DFT results

formula  space group  case  functional  remark  surface energy [J/m2]
Ca3STe2  No. 194  (10-10) surface plane, 11.0 Å slab  hybrid DFT (HSE06)  doubtful: the cells may differ in a second way, such as a distortion that only some of them made, so their differences needn't come from the stated change  0.93
RhNbO4  No. 109  (100) surface plane, 10.1 Å slab  PET-MAD-S 1.6 (machine-learned potential)  -  1.14
YGaGe  No. 156  (11-20) surface plane, 10.3 Å slab  WC  doubtful: it includes the strain energy of another functional's geometry  1.05
Y5HfN6  C2/m  (010) surface, 5.1 Å film  PET-OMAD-S (machine-learned potential)  -  2.35